Q: What does r²SCAN give for rhombohedral V5Si (space group R-3m) (remark: doubtful: the cells may differ in a second way, such as a distortion that only some of them made, so their differences needn't come from the stated change)?
A: The lowest optical phonon frequency at Γ (imaginary shown as negative) is 110.6 cm^-1.

Q: What does r²SCAN give for tetragonal In2B3N5 (space group I-4m2) (at 2 GPa)?
A: The lowest optical phonon frequency at Γ (imaginary shown as negative) is 37.68 cm^-1.

Q: What does PBEsol give for trigonal CoPd2In2 (space group P3m1)?
A: The lowest optical phonon frequency at Γ (imaginary shown as negative) is 95.87 cm^-1.

Task: estimate the r²SCAN result for NiRhF6 (space group R-3) (-1.2% biaxial strain in the (0001) plane).
Answer: lowest optical phonon frequency at Γ (imaginary shown as negative) 151.9 cm^-1

Q: What does Stillinger-Weber (force field) give for CdZn2SeTe2 (space group P2) (+2.4% uniaxial strain along [010], other dimensions held) (remark: doubtful: it relaxed to a cell whose proportions differ from the given one's by over 8%)?
A: The lowest optical phonon frequency at Γ (imaginary shown as negative) is 14.01 cm^-1.

Task: estimate the HSE06 result for hexagonal TiZr3Nb2N6 (space group P-6m2).
Answer: lowest optical phonon frequency at Γ (imaginary shown as negative) 75.04 cm^-1

Task: estimate the SevenNet-0 (machine-learned potential) result for LuNi4In (space group F-43m).
Answer: lowest optical phonon frequency at Γ (imaginary shown as negative) 99.02 cm^-1

Task: estimate the HSE06 result for PtCoO2 delafossite (+1.5% biaxial strain in the (10-10) plane).
Answer: lowest optical phonon frequency at Γ (imaginary shown as negative) 167.2 cm^-1

Q: What does PBEsol give for tetragonal GaAl2N3 (space group P4/nmm) (-1.2% biaxial strain in the (110) plane)?
A: The lowest optical phonon frequency at Γ (imaginary shown as negative) is 144.2 cm^-1, the isotropic average of the lattice thermal conductivity tensor at 300 K is 22.48 W m⁻¹ K⁻¹, the in-plane (⊥ c) lattice thermal conductivity at 300 K is 25.48 W m⁻¹ K⁻¹, the phonon thermal conductivity along the c-axis at 300 K is 16.49 W m⁻¹ K⁻¹ and the average κL at 300 K (isotopically pure) is 22.60 W m⁻¹ K⁻¹.

Task: estimate the PET-OMat-S (machine-learned potential) result for full-Heusler MnCo2Si (-1% biaxial strain in the (001) plane).
Answer: lowest optical phonon frequency at Γ (imaginary shown as negative) 235.2 cm^-1

Q: What does GFN1-xTB (tight binding) give for orthorhombic V3C2N (space group Immm) (+0.5% biaxial strain in the (001) plane)?
A: The lowest optical phonon frequency at Γ (imaginary shown as negative) is 164.2 cm^-1.

Q: What does GAM give for triclinic ZnPbSn2P3Sb (space group P1) (-1% biaxial strain in the (100) plane)?
A: The lowest optical phonon frequency at Γ (imaginary shown as negative) is 54.42 cm^-1.

Task: estimate the vdW-DF2 result for rhombohedral CIN (space group R3m) (at 2 GPa).
Answer: lowest optical phonon frequency at Γ (imaginary shown as negative) 151.8 cm^-1

Q: What does r²SCAN+D3(BJ)-ATM give for cubic Ba2SrWO6 (space group Fm-3m) (on the lattice of Ba2SrSeO6)?
A: The lowest optical phonon frequency at Γ (imaginary shown as negative) is -161.6 cm^-1, the average high-frequency dielectric constant is 4.194, the long-wavelength refractive index n∞ averaged over polarisation directions is 2.048 and the optical birefringence (extraordinary minus ordinary) is 0.000.

Task: estimate the r²SCAN result for monoclinic Sc3Se2S2 (space group C2/m) (+2% biaxial strain in the (001) plane).
Answer: lowest optical phonon frequency at Γ (imaginary shown as negative) 101.7 cm^-1

Q: What does r²SCAN give for tetragonal Ni2Ag2SnSb (space group P4mm)?
A: The lowest optical phonon frequency at Γ (imaginary shown as negative) is 65.83 cm^-1.